DFT results

We ran r²SCAN on Sc2TiO5 (space group Cmcm) (temperature: 300, carriers: holes, doping: 19) and found that its polar phonon's effective energy is 78 meV and its longitudinal modulus, as AMSET was given it is 269 GPa.